Computed values

Within PET-OMat-S (machine-learned potential), Ni3GeTe4 in I-42m, tetragonal is found to have a heat of formation of -0.1 eV per atom.
Within HSE06, V11Cu in Immm, orthorhombic (remark: doubtful: it includes the strain energy of another functional's geometry) is found to have a heat of formation of 0.0 eV per atom.
Pb2CaNSb in P4/mmm was studied in r²SCAN, where its heat of formation equals -0.2 eV per atom.
Within PBEsol, RbNa5As2 in Immm, orthorhombic is found to have a heat of formation of -0.3 eV per atom.
Mg5Sn3 in P4/mmm, tetragonal was studied in MS2 (remark: doubtful: it includes the strain energy of another functional's geometry), where its heat of formation equals -0.1 eV per atom.
Ag2CdSiSe2Te2 in Pm, monoclinic was studied in PBEsol, where its heat of formation equals -0.2 eV per atom.
TaW3Se5Te3 in P3m1 was studied in TM (remark: doubtful: it includes the strain energy of another functional's geometry), where its heat of formation equals -0.3 eV per atom.
Rb2MgCdF6 in Fm-3m, cubic was studied in vdW-DF-cx, where its heat of formation equals -3.1 eV per atom.
Within r²SCAN, Ca3P2 in P63/mmc (remark: doubtful: two programs disagree under PBEsol) is found to have a heat of formation of -1.2 eV per atom. As measured, Ca3P2 (phase not stated) has a formation enthalpy of -506 kJ/mol (single crystal, 298 K).
Within r²SCAN, Ge2SSeTe2 in P2, monoclinic (remark: doubtful: it includes the strain energy of another functional's geometry) is found to have a heat of formation of -0.2 eV per atom.
Within LDA, Na2BaNb2O7 in I4/mmm, tetragonal is found to have a heat of formation of -3.0 eV per atom.
Within RPA@r²SCAN, η-Cu2In in P63/mmc is found to have a heat of formation of 0.0 eV per atom. In the lab, it shows a formation enthalpy of -24 kJ/mol (η).
Within PBEsol, RuTi3Al4 in P4/mmm, tetragonal is found to have a heat of formation of -0.4 eV per atom.
Within HSE06, Fe6GaIn in P4/mmm, tetragonal (remark: doubtful: it relaxed to a cell whose proportions differ from the given one's by over 8%) is found to have a heat of formation of 0.0 eV per atom.
Within GAM, CuAgC8N6 in Cm, monoclinic (remark: doubtful: it includes the strain energy of another functional's geometry) is found to have a heat of formation of 0.4 eV per atom.
AgBiTe2 in R-3m (started as R-3m) was studied in PET-OMAD-S (machine-learned potential), where its heat of formation equals -0.1 eV per atom.
LaZrNi2Ge2 in P-3m1, trigonal was studied in vdW-DF2, where its heat of formation equals -0.7 eV per atom.
Within BEEF-vdW, BaIn4GeSi2 in P4/mmm, tetragonal is found to have a heat of formation of 0.0 eV per atom.
ScPd3B in Pm-3m, cubic was studied in PBEsol, where its heat of formation equals -0.6 eV per atom.
Within SevenNet-l3i5 (machine-learned potential), Nb3Si5C8 in P3m1, trigonal is found to have a heat of formation of 0.0 eV per atom.
Within optB88-vdW, La2YIn3Te6 in C2/m, monoclinic (remark: doubtful: it includes the strain energy of another functional's geometry) is found to have a heat of formation of -1.1 eV per atom.
Within r²SCAN, Fe2AlS2 in I4/mmm is found to have a heat of formation of 0.0 eV per atom.
Within PBEsol, Sc3Ni in Cmcm is found to have a heat of formation of -0.2 eV per atom.
RuIrNi2Al4 in Pmm2, orthorhombic was studied in MACE-MPA-0 (machine-learned potential), where its heat of formation equals -0.8 eV per atom.